Calculated properties

Task: estimate the PBEsol with the coupling to phonons result for Cr3Si [Pm-3n].
Answer: linear specific heat coefficient 8.23 mJ/(mol K²)

Task: estimate the PBEsol with the coupling to phonons result for ZrAl [P4/mmm, tetragonal].
Answer: linear specific heat coefficient 5.55 mJ/(mol K²)

Q: What does PBEsol with the coupling to phonons give for L10 TiGa [P4/mmm, tetragonal]?
A: The linear specific heat coefficient is 4.29 mJ/(mol K²).

Q: What does PBEsol with the coupling to phonons give for Th2CN [R-3m, rhombohedral]?
A: The linear specific heat coefficient is 4.77 mJ/(mol K²).

Task: estimate the PBEsol with the coupling to phonons result for ZrBeSi [P63/mmc].
Answer: linear specific heat coefficient 1.17 mJ/(mol K²)